## Y2B3C2 (Cmmm, No. 65), (001) surface plane, a half layer of Y termination above B3C2
r2SCAN meta-GGA results
vacuum work function: 3.0 eV

## Heusler GdAg2In, (100) surface plane, GdIn termination above 2 Ag
r2SCAN meta-GGA results
vacuum work function: 3.5 eV

## ScRuGe (P-62m, No. 189), (11-20) surface plane, Ru termination above 2 Sc
r2SCAN meta-GGA results
vacuum work function: 3.7 eV

## NiFe5O8 (R-3m, No. 166), (01-12) surface plane, a half layer of Fe termination above Fe2O4
r2SCAN meta-GGA results
vacuum work function: 4.3 eV